Relaxed structures from a DFT study of interstitial C near the interface of nitrided SiO2 on the polar faces of 4H-SiC

They can include metastable forms and reference structures, such as a clean host or a free molecule. Learned potentials proposed many of the starting structures, and made any amorphous part.

A periodic cell (C84H3N13O62Si122, charge -1, net moment 1 μB), relaxed in r2SCAN:
284
Lattice="11.0972 0 0 -0.4268 11.089 0 -0.4669 -0.38 26.8402" pbc="T T T"
C 8.009 0.66 0.548
C 6.269 6.545 0.548
C 2.026 2.034 0.712
C 3.264 7.282 0.729
C 0.209 7.935 0.711
C 10.15 2.92 0.788
N 5.015 1.364 0.937
C 1.189 5.047 0.861
N 8.367 8.77 0.858
N 5.405 9.558 0.875
N 2.449 10.23 0.949
N 10.546 10.948 0.9
N 4.116 4.253 0.988
N 9.236 5.793 0.985
N 7.195 3.541 1.059
Si 5.848 4.759 1.21
Si 5.033 7.823 1.242
Si 7.103 9.984 1.244
Si 9.739 1.116 1.306
Si 7.972 7.036 1.267
Si 10.034 9.266 1.291
Si 1.576 0.304 1.356
Si 6.711 1.865 1.358
Si 3.745 2.567 1.367
Si 0.771 3.314 1.419
Si 2.917 5.498 1.429
Si 1.99 8.537 1.362
Si 4.145 10.742 1.363
Si 8.817 4.101 1.456
Si -0.18 6.234 1.464
C 9.685 1.12 3.214
C 6.712 1.831 3.249
C 5.849 4.816 3.2
C 7.95 7.035 3.201
C 4.978 7.765 3.182
C 10.113 9.224 3.207
C 7.126 10.012 3.181
C 1.574 0.363 3.253
C 3.708 2.57 3.263
C 0.746 3.32 3.293
C 8.849 4.076 3.316
C 2.867 5.553 3.298
C -0.131 6.273 3.316
C 1.98 8.492 3.252
C 4.137 10.718 3.255
Si 6.687 8.274 3.827
Si 8.829 10.472 3.837
Si 6.272 0.122 3.875
Si 3.286 0.853 3.89
Si 0.3 1.592 3.881
Si 8.408 2.34 3.884
Si 5.429 3.093 3.855
Si 2.454 3.816 3.906
Si 10.551 4.55 3.927
Si 7.534 5.313 3.866
Si 4.59 6.041 3.858
Si 1.581 6.776 3.906
Si 9.658 7.517 3.867
Si 3.707 8.989 3.858
Si 0.709 9.726 3.875
C 6.272 0.123 5.782
C 3.287 0.859 5.79
C 0.298 1.597 5.779
C 8.411 2.338 5.782
C 5.432 3.087 5.766
C 2.445 3.822 5.796
C 10.55 4.558 5.807
C 7.549 5.313 5.773
C 4.579 6.048 5.77
C 1.58 6.78 5.8
C 9.674 7.522 5.772
C 6.691 8.268 5.753
C 3.707 8.991 5.774
C 0.718 9.726 5.777
C 8.831 10.47 5.751
Si 1.578 0.359 6.395
Si 9.686 1.099 6.387
Si 6.702 1.851 6.399
Si 3.729 2.591 6.396
Si 0.736 3.325 6.405
Si 8.826 4.076 6.388
Si 5.849 4.814 6.397
Si 2.876 5.553 6.399
Si -0.136 6.295 6.399
Si 7.969 7.034 6.395
Si 4.992 7.768 6.397
Si 2.003 8.503 6.414
Si 10.108 9.243 6.397
Si 7.123 9.983 6.393
Si 4.138 10.715 6.407
C 1.582 0.357 8.282
C 9.687 1.096 8.273
C 6.703 1.855 8.3
C 3.733 2.595 8.286
C 0.736 3.329 8.291
C 8.824 4.082 8.272
C 5.846 4.813 8.3
C 2.877 5.555 8.289
C -0.137 6.303 8.284
C 7.977 7.035 8.302
C 4.991 7.768 8.302
C 2.003 8.504 8.321
C 10.115 9.25 8.301
C 7.124 9.984 8.297
C 4.138 10.718 8.311
Si -0.119 -0.114 8.929
Si 7.983 0.621 8.926
Si 4.996 1.359 8.934
Si 2.035 2.072 8.884
Si 10.091 2.832 8.861
Si 7.128 3.586 8.926
Si 4.144 4.32 8.939
Si 1.163 5.09 8.884
Si 9.264 5.798 8.923
Si 6.27 6.538 8.934
Si 3.287 7.272 8.949
Si 0.289 8.015 8.946
Si 8.408 8.763 8.932
Si 5.418 9.486 8.94
Si 2.429 10.228 8.952
C 10.086 2.833 10.716
C -0.109 -0.101 10.841
C 7.986 0.629 10.831
C 4.992 1.362 10.837
C 2.046 2.065 10.752
C 7.137 3.593 10.829
C 1.165 5.104 10.753
C 9.271 5.798 10.833
C 6.275 6.541 10.838
C 8.413 8.775 10.834
C 5.413 9.48 10.849
C 4.147 4.324 10.858
C 3.28 7.266 10.865
C 0.279 8.014 10.863
C 2.424 10.225 10.871
Si 0.733 3.331 11.153
Si 9.708 1.14 11.435
Si 6.699 1.869 11.444
Si 8.864 4.061 11.436
Si 7.99 7.044 11.437
Si 1.591 0.391 11.504
Si 3.705 2.596 11.466
Si 5.865 4.819 11.479
Si 2.845 5.538 11.493
Si -0.121 6.274 11.489
Si 4.986 7.747 11.493
Si 1.984 8.491 11.492
Si 10.118 9.278 11.477
Si 7.119 9.996 11.457
Si 4.141 10.723 11.468
C 0.737 3.327 12.88
C 9.726 1.171 13.338
C 6.685 1.884 13.319
C 8 7.059 13.306
C 3.691 2.61 13.382
C 8.903 4.05 13.36
C 5.907 4.832 13.4
C 2.827 5.503 13.442
C 4.97 7.722 13.421
C 1.969 8.483 13.383
C 10.114 9.313 13.392
C 7.111 10.01 13.351
C 4.14 10.713 13.367
C 1.596 0.417 13.505
C -0.127 6.252 13.453
Si 0.36 1.838 13.905
Si 8.409 2.36 13.93
Si 2.214 3.734 13.899
Si -0.373 4.382 13.906
Si 7.667 5.332 13.931
Si 3.685 8.982 13.938
Si 6.258 0.162 13.965
Si 3.339 0.889 14.027
Si 5.425 3.13 14.001
Si 9.678 7.586 13.965
Si 6.7 8.263 13.977
Si 8.806 10.555 13.952
Si 4.557 5.964 14.067
Si 1.567 6.731 14.102
Si 0.72 9.744 14.079
C 0.733 3.297 15.203
O 7.966 5.458 15.546
H 6.713 8.254 15.459
O 8.397 2.199 15.572
O 3.49 8.944 15.564
O 8.559 10.745 15.59
N 6.309 0.421 15.715
O 3.651 0.978 15.656
O 4.571 5.692 15.713
N 9.509 7.785 15.679
N 5.381 3.115 15.766
N 0.74 9.435 15.831
N 1.633 6.8 15.889
Si 7.935 0.765 16.211
Si 5.067 1.482 16.325
H 0.716 3.273 16.292
Si 2.137 8.443 16.309
Si 9.004 6.323 16.44
O 10.376 5.45 16.71
Si -0.624 8.793 16.712
Si 5.035 4.51 16.752
Si 0.61 6.274 17.218
O 6.168 5.168 17.721
O 0.021 7.706 17.744
O 7.95 0.892 17.79
O 8.269 6.76 17.78
O 2.601 8.425 17.834
O 9.761 9.719 17.835
O 4.939 1.56 17.947
O 3.947 3.964 17.867
Si 6.911 6.348 18.54
O 5.987 7.681 18.637
O 1.11 5.685 18.667
O 0.33 0.657 18.823
Si 4.032 2.631 18.808
O 2.551 2.013 18.982
Si 10.04 10.493 19.228
Si 7.653 0.414 19.299
O 6.066 10.357 19.315
Si 2.51 8.868 19.372
O 2.142 10.443 19.372
Si 1.769 0.751 19.574
Si 5.591 8.837 19.707
O 9.04 -0.204 19.819
O 7.45 5.827 19.963
O 4.002 8.768 19.981
Si 0.673 6.425 20.094
O 1.45 7.877 20.105
O 7.43 1.76 20.162
O 4.622 2.87 20.287
O 10.128 6.279 20.275
O -0.332 9.816 20.546
O 8.95 3.913 20.918
Si 8.775 5.543 20.861
O 6.361 8.418 21.056
O 1.466 0.865 21.172
Si 7.937 2.723 21.384
O 1.25 5.726 21.432
Si 5.136 2.722 21.826
Si 0.257 10.671 21.826
O 6.586 3.45 21.928
O 5.447 1.176 22.206
O 7.594 10.406 22.226
O 8.402 6.073 22.337
O 8.651 1.814 22.524
Si 6.58 9.175 22.455
O 10.554 0.052 22.727
O 1.3 9.902 22.796
O 4.053 3.309 22.851
Si 9.008 0.308 23.028
Si 1.349 5.835 23.043
O 5.171 9.767 22.966
Si 5.29 0.182 23.473
O 1.775 4.372 23.543
O 2.457 6.921 23.502
O 7.195 8.146 23.489
O -0.062 6.201 23.744
Si 7.652 6.617 23.658
O 3.743 0.257 23.863
Si 3.16 3.782 24.12
O 6.428 5.711 24.155
Si 2.086 10.354 24.159
O 8.793 -0.019 24.612
O 6.282 0.506 24.714
O 3.912 4.978 24.905
O 8.703 6.69 24.864
Si 3.093 7.512 24.876
O 2.677 9.072 24.903
O 1.538 0.136 25.108
O 2.645 2.573 25.077
Si 10.153 6.076 25.1
O 4.681 7.322 25.076
O -0.038 2.171 25.2
O 8.283 2.298 25.345
O 5.563 2.856 25.363
O 9.932 4.474 25.397
Si 5.339 5.791 25.396
Si 7.672 0.762 25.513
Si 1.44 1.658 25.672
Si 9.732 2.905 25.802
C 5.592 3.878 25.944
O 2.398 6.803 26.173
O -0.26 7.131 26.152
H 0.775 4.676 26.611

A periodic cell (C84H3N13O62Si122, charge -1, net moment 1 μB), relaxed in r2SCAN:
284
Lattice="11.0972 0 0 -0.4268 11.089 0 -0.4669 -0.38 26.8402" pbc="T T T"
C 7.535 4.162 0.181
C 7.938 0.71 0.506
C 6.21 6.512 0.606
C 1.993 2.041 0.7
C 10.199 2.944 0.738
N 6.45 3.408 0.672
C 3.228 7.293 0.708
C 0.226 8.015 0.685
N 8.318 8.797 0.837
N 4.857 1.282 0.924
C 1.148 5.094 0.874
N 5.353 9.559 0.866
N 2.387 10.237 0.941
N 10.49 10.983 0.869
N 3.973 4.298 1.004
N 9.353 5.989 0.956
Si 4.989 7.823 1.231
Si 7.052 10.005 1.218
Si 1.522 0.321 1.34
Si 9.691 1.167 1.271
Si 6.507 1.803 1.276
Si 8.973 4.3 1.28
Si 5.62 4.8 1.347
Si 7.958 7.055 1.267
Si 1.959 8.563 1.338
Si 9.995 9.298 1.258
Si 3.672 2.57 1.356
Si 0.771 3.337 1.399
Si 2.834 5.547 1.449
Si 4.056 10.709 1.365
Si -0.134 6.348 1.469
C 1.527 0.378 3.235
C 9.641 1.144 3.175
C 6.65 1.851 3.181
C 8.79 4.101 3.173
C 5.795 4.82 3.226
C 7.918 7.055 3.189
C 4.938 7.777 3.179
C 1.947 8.503 3.239
C 10.073 9.245 3.181
C 7.083 10.031 3.156
C 3.661 2.583 3.252
C 0.713 3.339 3.271
C 2.821 5.58 3.314
C -0.151 6.309 3.318
C 4.088 10.716 3.254
Si 6.228 0.136 3.846
Si 8.356 2.368 3.796
Si 5.378 3.087 3.847
Si 7.503 5.33 3.814
Si 6.648 8.29 3.809
Si 8.788 10.494 3.806
Si 3.24 0.861 3.877
Si 0.255 1.613 3.855
Si 2.412 3.835 3.901
Si 10.505 4.569 3.871
Si 4.539 6.069 3.873
Si 1.547 6.802 3.922
Si 9.625 7.54 3.854
Si 3.667 8.997 3.86
Si 0.671 9.739 3.855
C 8.367 2.361 5.719
C 7.515 5.322 5.731
C 6.655 8.282 5.736
C 8.793 10.486 5.723
C 6.235 0.139 5.755
C 3.246 0.871 5.775
C 0.258 1.611 5.753
C 5.391 3.094 5.751
C 2.407 3.835 5.786
C 10.503 4.571 5.763
C 4.543 6.061 5.77
C 1.546 6.797 5.805
C 9.637 7.54 5.756
C 3.67 9.001 5.771
C 0.682 9.738 5.759
Si 9.643 1.119 6.349
Si 1.537 0.372 6.376
Si 6.669 1.865 6.371
Si 3.689 2.601 6.384
Si 0.692 3.339 6.378
Si 8.786 4.088 6.354
Si 5.818 4.823 6.377
Si 2.839 5.565 6.396
Si -0.176 6.308 6.379
Si 7.933 7.045 6.371
Si 4.958 7.782 6.391
Si 1.966 8.518 6.411
Si 10.07 9.26 6.378
Si 7.088 9.998 6.37
Si 4.102 10.729 6.39
C 9.65 1.11 8.242
C 8.789 4.091 8.243
C 1.547 0.368 8.263
C 6.672 1.865 8.275
C 3.7 2.606 8.271
C 0.699 3.341 8.267
C 5.816 4.822 8.281
C 2.845 5.564 8.281
C -0.172 6.31 8.265
C 7.943 7.042 8.28
C 4.959 7.777 8.292
C 1.969 8.516 8.313
C 10.08 9.261 8.282
C 7.09 9.995 8.275
C 4.105 10.729 8.295
Si 10.056 2.842 8.837
Si -0.155 -0.102 8.906
Si 7.95 0.631 8.904
Si 4.965 1.369 8.915
Si 2 2.083 8.865
Si 7.097 3.594 8.906
Si 4.114 4.329 8.926
Si 1.129 5.099 8.869
Si 9.23 5.805 8.904
Si 6.239 6.546 8.919
Si 3.255 7.282 8.939
Si 0.255 8.024 8.93
Si 8.375 8.771 8.912
Si 5.386 9.496 8.925
Si 2.395 10.24 8.938
C 2.016 2.072 10.733
C 10.057 2.839 10.694
C 1.137 5.11 10.738
C -0.14 -0.094 10.821
C 7.957 0.635 10.81
C 4.964 1.369 10.819
C 7.109 3.598 10.81
C 4.12 4.331 10.845
C 9.242 5.802 10.816
C 6.247 6.545 10.825
C 0.25 8.02 10.847
C 8.384 8.78 10.815
C 5.384 9.486 10.833
C 3.251 7.273 10.853
C 2.394 10.232 10.856
Si 0.703 3.337 11.136
Si 9.679 1.146 11.416
Si 6.671 1.875 11.427
Si 8.836 4.065 11.418
Si 7.963 7.049 11.424
Si 7.09 10.002 11.439
Si 1.561 0.398 11.487
Si 3.677 2.602 11.45
Si 5.839 4.824 11.468
Si 2.818 5.543 11.481
Si -0.149 6.279 11.475
Si 4.959 7.752 11.481
Si 1.956 8.497 11.478
Si 10.089 9.283 11.46
Si 4.112 10.73 11.452
C 0.711 3.33 12.863
C 9.7 1.173 13.319
C 6.659 1.887 13.302
C 8.878 4.05 13.341
C 7.979 7.062 13.294
C 7.086 10.013 13.332
C 4.113 10.716 13.349
C 3.666 2.613 13.368
C 5.886 4.834 13.392
C 2.805 5.505 13.432
C -0.149 6.255 13.44
C 4.947 7.724 13.409
C 1.946 8.486 13.368
C 10.091 9.315 13.377
C 1.57 0.42 13.488
Si 6.232 0.164 13.946
Si 0.333 1.839 13.887
Si 8.383 2.359 13.915
Si 2.188 3.736 13.883
Si -0.398 4.383 13.889
Si 7.65 5.334 13.921
Si 3.663 8.986 13.924
Si 8.782 10.556 13.934
Si 3.314 0.892 14.012
Si 5.401 3.131 13.991
Si 9.658 7.587 13.954
Si 6.678 8.267 13.963
Si 4.536 5.964 14.062
Si 1.547 6.734 14.094
Si 0.698 9.746 14.065
C 0.706 3.297 15.185
H 6.694 8.26 15.445
O 7.975 5.451 15.533
O 3.625 0.978 15.641
O 8.371 2.191 15.557
O 3.477 8.949 15.55
O 8.535 10.738 15.571
N 6.282 0.417 15.695
O 4.558 5.686 15.71
N 9.507 7.777 15.671
N 5.359 3.111 15.757
N 0.728 9.434 15.814
N 1.629 6.803 15.881
Si 7.909 0.754 16.193
Si 5.043 1.476 16.314
H 0.688 3.272 16.274
Si 2.126 8.45 16.299
Si 9.012 6.313 16.432
O 10.384 5.445 16.718
Si -0.623 8.783 16.705
Si 5.026 4.503 16.751
Si 0.622 6.269 17.223
O 6.168 5.156 17.717
O 0.024 7.699 17.741
O 7.92 0.86 17.771
O 8.27 6.752 17.766
O 2.579 8.456 17.828
O 9.783 9.721 17.828
O 4.917 1.543 17.937
O 3.945 3.95 17.873
Si 6.933 6.317 18.547
O 1.167 5.675 18.656
O 6.014 7.645 18.689
O 0.374 0.637 18.847
Si 4.045 2.623 18.824
O 2.574 2.005 19.074
Si 10.073 10.476 19.229
Si 7.667 0.384 19.289
O 6.1 10.31 19.336
Si 2.513 8.853 19.38
O 2.16 10.429 19.438
Si 1.787 0.734 19.642
Si 5.595 8.806 19.743
O 9.077 -0.188 19.788
O 7.514 5.782 19.948
O 4.004 8.742 19.968
O 7.446 1.74 20.134
Si 0.753 6.365 20.119
O 1.481 7.839 20.121
O 4.68 2.884 20.281
O 10.213 6.209 20.263
O -0.333 9.782 20.559
Si 8.848 5.491 20.832
O 9.014 3.861 20.871
O 6.266 8.39 21.14
O 1.443 0.818 21.235
Si 7.998 2.683 21.349
O 1.35 5.667 21.462
Si 5.213 2.671 21.806
O 6.659 3.394 21.932
Si 0.252 10.6 21.869
O 5.484 1.097 22.126
O 7.615 10.402 22.081
O 8.514 6.031 22.303
O 8.735 1.773 22.47
Si 6.649 9.176 22.486
O 10.549 -0.066 22.805
O 1.301 9.817 22.828
O 4.177 3.203 22.902
Si 8.993 0.253 22.98
Si 1.511 5.801 23.079
O 5.347 9.798 23.207
O 7.425 8.177 23.43
Si 5.31 0.23 23.486
O 2.629 6.899 23.488
Si 7.75 6.611 23.602
O 2.031 4.402 23.672
O 3.742 0.207 23.774
O 0.097 6.161 23.783
O 6.44 5.808 24.005
Si 3.378 3.698 24.226
Si 2.13 10.283 24.165
O 8.58 -0.115 24.52
O 6.157 0.863 24.735
O 8.788 6.64 24.82
Si 3.225 7.464 24.894
O 2.789 9.029 24.919
O 1.604 0.077 25.134
O 0.046 2.145 25.136
O 2.761 2.479 25.114
O 4.342 4.631 25.107
Si 10.241 6.064 25.098
O 4.779 7.191 25.141
O 8.409 2.239 25.252
O 10.027 4.457 25.385
Si 5.603 5.675 25.443
Si 7.621 0.811 25.465
Si 1.499 1.616 25.66
Si 9.821 2.883 25.747
O 6.881 4.446 25.902
O 2.459 6.713 26.137
O -0.209 7.165 26.141
H 0.771 4.73 26.627

A periodic cell (C84H3N13O62Si122, charge -1, net moment 1 μB), relaxed in r2SCAN:
284
Lattice="11.0972 0 0 -0.4268 11.089 0 -0.4669 -0.38 26.8402" pbc="T T T"
C 7.945 0.657 0.594
C 2.016 2.073 0.693
C 10.092 2.97 0.684
C 3.283 7.3 0.704
C 0.217 7.995 0.689
C 6.347 6.52 0.775
N 4.996 1.389 0.931
C 1.234 5.073 0.898
N 8.373 8.788 0.909
N 5.398 9.567 0.894
N 2.447 10.265 0.945
N 10.535 10.982 0.887
N 7.09 3.622 1.014
N 4.192 4.296 0.987
N 9.252 5.841 1.003
Si 9.692 1.144 1.24
Si 1.564 0.34 1.344
Si 6.684 1.903 1.348
Si 5.027 7.859 1.284
Si 1.995 8.571 1.342
Si 10.039 9.31 1.307
Si 7.098 10.01 1.291
Si 3.75 2.599 1.355
Si 0.739 3.34 1.389
Si 8.768 4.147 1.398
Si 5.842 4.784 1.448
Si 2.95 5.526 1.447
Si -0.154 6.269 1.448
Si 8.051 7.086 1.414
Si 4.139 10.769 1.361
C 1.569 0.39 3.244
C 9.674 1.15 3.185
C 4.989 7.776 3.211
C 1.991 8.51 3.24
C 10.118 9.255 3.221
C 7.116 10.02 3.219
C 6.698 1.865 3.253
C 3.702 2.6 3.26
C 0.728 3.341 3.271
C 8.833 4.096 3.285
C 5.848 4.836 3.318
C 2.882 5.575 3.313
C -0.122 6.307 3.311
C 7.978 7.063 3.292
C 4.136 10.743 3.257
Si 8.827 10.505 3.838
Si 6.271 0.147 3.883
Si 3.278 0.878 3.887
Si 0.283 1.614 3.865
Si 8.402 2.362 3.874
Si 5.419 3.095 3.9
Si 2.44 3.835 3.902
Si 10.54 4.573 3.907
Si 7.556 5.331 3.917
Si 4.581 6.07 3.917
Si 1.587 6.798 3.908
Si 9.686 7.551 3.906
Si 6.694 8.299 3.874
Si 3.71 9.014 3.867
Si 0.716 9.752 3.871
C 6.27 0.144 5.79
C 3.284 0.88 5.789
C 0.293 1.615 5.771
C 8.408 2.358 5.78
C 5.425 3.1 5.795
C 2.439 3.84 5.794
C 10.545 4.578 5.796
C 7.555 5.328 5.806
C 4.576 6.07 5.807
C 1.583 6.799 5.803
C 9.684 7.545 5.798
C 6.69 8.282 5.786
C 3.709 9.01 5.781
C 0.723 9.745 5.776
C 8.832 10.49 5.756
Si 1.575 0.38 6.392
Si 9.684 1.119 6.387
Si 6.703 1.867 6.412
Si 3.72 2.607 6.407
Si 0.729 3.341 6.4
Si 8.831 4.089 6.401
Si 5.849 4.829 6.421
Si 2.87 5.568 6.413
Si -0.132 6.311 6.407
Si 7.975 7.053 6.419
Si 4.991 7.789 6.424
Si 2.004 8.521 6.42
Si 10.112 9.268 6.406
Si 7.124 10.004 6.404
Si 4.136 10.737 6.412
C 1.58 0.373 8.28
C 9.686 1.112 8.274
C 6.703 1.869 8.309
C 3.728 2.61 8.293
C 0.732 3.343 8.289
C 8.825 4.095 8.281
C 5.845 4.827 8.316
C 2.874 5.568 8.299
C -0.136 6.314 8.29
C 7.978 7.049 8.318
C 4.988 7.783 8.32
C 2.002 8.518 8.325
C 10.115 9.267 8.307
C 7.124 10 8.306
C 4.136 10.734 8.315
Si -0.12 -0.098 8.932
Si 7.983 0.635 8.933
Si 4.994 1.374 8.939
Si 2.03 2.086 8.887
Si 10.091 2.844 8.866
Si 7.129 3.599 8.937
Si 4.141 4.333 8.95
Si 1.16 5.101 8.891
Si 9.265 5.81 8.933
Si 6.269 6.552 8.949
Si 8.409 8.778 8.94
Si 5.417 9.501 8.949
Si 3.284 7.285 8.96
Si 0.289 8.028 8.95
Si 2.426 10.243 8.954
C 10.085 2.842 10.719
C -0.111 -0.091 10.841
C 7.985 0.639 10.836
C 4.99 1.373 10.839
C 2.042 2.075 10.753
C 7.136 3.603 10.837
C 1.164 5.112 10.757
C 9.271 5.807 10.84
C 6.272 6.549 10.85
C 8.412 8.785 10.839
C 4.144 4.334 10.865
C 3.277 7.276 10.872
C 0.278 8.024 10.864
C 5.411 9.489 10.854
C 2.421 10.236 10.87
Si 0.73 3.34 11.158
Si 9.707 1.15 11.438
Si 6.697 1.878 11.448
Si 8.865 4.069 11.441
Si 7.988 7.053 11.444
Si 1.587 0.401 11.504
Si 3.702 2.605 11.469
Si 5.863 4.826 11.49
Si 2.843 5.546 11.499
Si -0.121 6.282 11.494
Si 4.983 7.755 11.504
Si 1.982 8.503 11.494
Si 10.116 9.287 11.479
Si 7.117 10.005 11.46
Si 4.138 10.732 11.468
C 0.734 3.334 12.884
C 9.725 1.176 13.338
C 6.682 1.888 13.32
C 7.998 7.062 13.31
C 7.109 10.013 13.35
C 3.687 2.615 13.383
C 8.902 4.054 13.36
C 5.903 4.833 13.412
C 2.823 5.508 13.443
C 4.966 7.724 13.434
C 1.966 8.494 13.382
C 10.112 9.318 13.39
C 4.137 10.718 13.36
C 1.59 0.422 13.499
C -0.126 6.259 13.454
Si 0.357 1.843 13.906
Si 8.406 2.364 13.929
Si 2.211 3.74 13.902
Si -0.374 4.388 13.909
Si 7.665 5.334 13.933
Si 3.683 8.991 13.941
Si 8.804 10.559 13.949
Si 6.255 0.164 13.959
Si 3.332 0.891 14.016
Si 5.42 3.128 14.01
Si 9.678 7.59 13.963
Si 6.699 8.267 13.983
Si 4.549 5.961 14.082
Si 1.57 6.744 14.099
Si 0.714 9.752 14.08
C 0.732 3.302 15.205
O 7.974 5.449 15.545
H 6.717 8.261 15.465
O 3.634 0.962 15.642
O 8.389 2.199 15.568
O 3.485 8.966 15.565
O 8.559 10.746 15.584
N 6.304 0.41 15.706
O 4.538 5.658 15.724
N 9.514 7.782 15.675
N 5.367 3.093 15.775
N 0.729 9.448 15.831
N 1.646 6.822 15.879
Si 7.929 0.762 16.202
Si 5.049 1.454 16.318
H 0.714 3.276 16.294
Si 2.133 8.47 16.315
Si 9.011 6.319 16.433
O 10.388 5.454 16.703
Si -0.628 8.789 16.713
Si 5.008 4.477 16.77
Si 0.629 6.277 17.195
O 6.144 5.162 17.716
O 0.039 7.704 17.735
O 7.958 0.884 17.777
O 8.256 6.76 17.757
O 2.594 8.486 17.84
O 9.726 9.685 17.838
O 4.885 1.487 17.93
O 3.94 3.903 17.893
Si 6.892 6.356 18.51
O 1.185 5.676 18.614
O 5.97 7.689 18.593
Si 4.002 2.551 18.82
O 0.301 0.592 18.858
O 2.506 1.97 19.048
Si 9.986 10.442 19.244
Si 7.622 0.405 19.278
O 6.015 10.371 19.262
Si 2.521 8.862 19.399
O 2.131 10.425 19.484
Si 1.717 0.712 19.652
Si 5.598 8.842 19.677
O 8.978 -0.258 19.821
O 7.445 5.859 19.933
Si 0.716 6.388 20.043
O 4.018 8.735 19.99
O 7.414 1.758 20.119
O 10.175 6.242 20.129
O 1.473 7.843 20.107
O 4.647 2.719 20.275
O -0.425 9.747 20.571
Si 8.818 5.554 20.745
O 8.938 3.928 20.805
O 6.452 8.459 20.987
O 1.338 0.804 21.238
Si 7.935 2.748 21.316
O 1.256 5.66 21.389
Si 5.167 2.619 21.818
O 6.567 3.434 21.854
Si 0.108 10.606 21.871
O 8.583 6.157 22.213
O 5.509 1.106 22.285
O 7.459 10.523 22.306
O 8.728 1.884 22.421
Si 6.572 9.187 22.419
O 3.984 3.187 22.742
O 10.424 -0.027 22.805
O 1.115 9.787 22.839
O 5.084 9.639 22.855
Si 1.37 5.842 22.992
Si 8.907 0.417 23.082
O 2.49 6.926 23.426
O 7.296 8.177 23.416
Si 5.179 0.027 23.451
Si 7.745 6.632 23.493
O 3.593 0.154 23.644
O 1.831 4.42 23.587
O 6.415 5.734 23.683
O -0.009 6.345 23.668
Si 3.201 3.697 24.05
Si 1.955 10.317 24.13
O 8.636 0.277 24.675
O 4.181 4.739 24.8
O 8.706 6.582 24.775
O 4.646 7.344 24.807
Si 3.045 7.541 24.812
O 5.959 0.099 24.867
Si 5.334 5.861 24.864
O 2.57 9.066 24.934
C 7.141 2.559 25.009
O 8.38 3.251 24.974
Si 10.241 6.232 25.048
O 1.483 0.155 25.101
O 2.685 2.532 25.052
O -0.015 2.274 25.155
Si 7.295 0.82 25.515
O 10.35 4.692 25.509
Si 1.424 1.686 25.645
Si 9.815 3.159 25.71
O 2.514 6.721 26.125
O -0.258 7.351 26.089
O 6.177 5.845 26.238
H 0.841 4.727 26.653
